First-principles data

* 4H-SiC, N_{C}–P_{Si} complex, 4H polytype, charge 0, on the C site with 4 Si at 1.88 to 1.90 Å and the Si site with 4 C at 1.88 to 1.89 Å, atom: N with 3 Si at 1.78 Å, part of the defect: DFT (r2SCAN) ground-state Bader charge of N -2.27 e
* single W adatom on free-standing pristine monolayer 1H-MoS2 under 4% biaxial tensile strain: r2SCAN+rVV10 (remark: not checked against measurements) penetration barrier through the sheet from the landing site 1.89 eV